Computed values

With RPBE, we obtain for cubic Al [Fm$\bar{3}$m, No. 225] (stretched equally in all directions within (110), thickness unconstrained) (remark: not checked against measurements; in r2SCAN an instability sets in before the peak) an ideal biaxial strength (first maximum of the true stress) of 10.7 GPa and an engineering strain at the ideal biaxial strength of 20 %.
With RPBE, we obtain for SiO2 [P3121] (α-quartz structure, in biaxial tension in (11-20), equal strains in the plane, free along its normal) (remark: not checked against measurements; in r2SCAN an instability sets in before the peak; the crystal gives way abruptly) an ideal biaxial strength (first maximum of the true stress) of 35.5 GPa and an engineering strain at the ideal biaxial strength of 22 %.